Computed values

PBEsol on HSE06 geometries gives antisite N on the B sublattice in zinc blende boron nitride (charge state +1, total spin 1/2, approximate point group C3v) a net unpaired spin on all boron atoms combined of 0.07 electrons and a net unpaired spin on all nitrogen atoms combined of 0.93 electrons.